Computed values

Q: What does DFT-HSE06 give for Cu2Ti2O5 in C2/m?
A: The total magnetic moment per atom is 0.00 μB per atom.

Q: What does DFT-r2SCAN give for BaIn2Ge2 in Pnma?
A: The total magnetic moment per atom is 0.00 μB per atom.